an independent-particle absorption spectrum (r²SCAN+rVV10, shifted to HSE06's gap) predicts that Ba₂CuIO₂ (Pmmn) (gap: HSE06, wavelength: 589, thickness: 500) has a calculated energy of the absorption threshold above the fundamental gap of 0.38 eV, a polarization anisotropy of the absorption onset of 0.55 eV, an abs. coeff. (589 nm) of 0.00 per μm, a theoretical maximum solar cell efficiency for a film 500 nm thick of 0.3 %, a refractive index at a wavelength of 589 nm of 1.93 and a double refraction for 589 nm light of 0.070. an independent-particle absorption spectrum (r²SCAN+rVV10, shifted to HSE06's gap) predicts that AlCuSiTe₄ (I4̄) (gap: HSE06, wavelength: 589, thickness: 500) has a calculated energy of the absorption threshold above the fundamental gap of 0.38 eV, a refractive index at a wavelength of 589 nm of 3.34 and a double refraction for 589 nm light of 0.464.